Compound, System, Method, Remark, Maximum cross-section σ_max of the 1st of 2 O K-edge absorption peaks [Mb], Peak absorption cross section at the oxygen K edge (2nd peak out of 2) [Mb]
underdense amorphous InGaZnO4 of density 5.24 g/cm³, "O atom (neighbours In at 2.05 Å (which has 4 O), In at 2.08 Å (5 O), In at 2.13 Å (6 O)), undefected host, quenched structure no. 8, broadening width 1 eV, energies corrected to reproduce the experimental peak in ZnO", r2SCAN with a full core hole, not checked against measurements; a learned potential made the glass, 1.03, 0.77